formula & case & method & remark & initial-state O 1s binding-energy shift (relative to its element's mean in the defect-free film) [eV] & initial-state O 1s binding-energy shift (relative to the same atom without the defect) [eV] \\
\hline
low-density a-InGaZnO$_4$ model with ρ = 5.24 g·cm⁻³ & O atom (bonded to 1 In, 1 Ga and 1 Zn; 3.92 Å from the defect) at interstitial H (charge +1; as a hydroxyl; nearest metals Zn at 2.4 Å, In at 2.5 Å, In at 2.7 Å, In at 2.7 Å and Zn at 3.6 Å) & r²SCAN & not checked against measurements; a learned potential made the glass; without the cell's charged background, about 0.2 eV higher per unit of positive charge; with the core hole its sign may differ & 0.32 & 0.06 \\